With r2SCAN, we obtain for Cl at the O position in antifluorite K₂O (space group Fm3̄m) (substituted fraction x = 1/8) a length of lattice vector a of 6.563 Å, a mean dopant–neighbour distance over the 8 closest atoms of 3.101 Å and a volumetric strain based on volume per atom of 9.271 %. With PBEsol, we obtain for chalcopyrite CuGaS2 (space group I-42d) a length of lattice vector a of 5.310 Å and a unit-cell parameter c of 10.55 Å. When it is measured, a = 5.36, c = 10.49 Å (tetragonal). Calculations on SnSi3CGe3 (space group Amm2) with r2SCAN yield a length of lattice vector a of 3.838 Å, a cell parameter along the b axis of 7.602 Å, a unit-cell parameter c of 10.86 Å, a density of 4.539 g cm⁻³, an avg. NN distance r_NN of 2.185 Å and a ⟨d_NN⟩ for Si of 2.075 Å. With PBE, we obtain for IrPtCu (space group P3m1) a length of lattice vector a of 2.730 Å, a unit-cell parameter c of 6.591 Å, a density of 17.59 g cm⁻³, an avg. NN distance r_NN of 2.652 Å and an average distance d_avg from Pt to the 12 nearest atoms of 2.733 Å.